Computed values

[DFT-PBEsol] ordered Ti0.75Zr0.25C [No. 187]: volume = 11 Å³ per atom
[MACE-MPA-0 (machine-learned potential)] CuGe2MnY [No. 119]: bulk modulus = 90 GPa
[DFT-HSE06] BaYZn4 [No. 71], keeping the CaYZn4 lattice: calculated band gap = 0.0 eV
[DFT-r2SCAN] CuF6Pt [No. 148], -1% strain applied along the [0001] axis: mean transverse strain = 0.535 %
[WC] Co2MnNi2 [No. 12]: density of states within about 0.4 eV of the Fermi level = 1.553 states/eV per atom, spin polarisation near the Fermi level = -1.63 %, largest spin moment on one atom = 2.015 μB
[SOGGA] Ir3Ru3W2 [No. 187]: density of states within about 0.2 eV of the Fermi level = 0.500 states/eV per atom
[DFT-r2SCAN] AlCuGa2La [No. 119]: density of states within about 0.2 eV of the Fermi level = 0.257 states/eV per atom, Drude plasma energy (mean over directions) = 4.290 eV, Drude plasma energy (in the basal plane) = 4.617 eV, Drude plasma energy (along c) = 3.546 eV, resistivity times mean free path, ρλ (mean over directions) = 19.99 10⁻¹⁶ Ω m², resistivity times mean free path, ρλ (in the basal plane) = 18.52 10⁻¹⁶ Ω m²
[OFR2] Zr4PdPt3Ge4 [P-43m]: hole mass (harmonic mean over directions) = 0.414 m_e